Computed values

At the rev-vdW-DF2 level, the band of the bend of OH bonded to Hf and Si (the lower in wavenumber of 2 such; one mode per cell) at the reacting site before the step (O)2HfCl2* + H2O → (O)2HfCl(OH)* + HCl (earlier: HfCl4 binds at O-H and loses Cl as HCl, then the grafted group loses Cl as HCl to another O-H) on amorphous SiO2 with 4.1 OH per nm² (1.5 nm² cell) (remark: not checked against measurements; one small patch, and a learned potential made the glass; less sure, as it couples to atoms that were held) shows an infrared intensity (per cell, field normal to the surface) of 12 km/mol.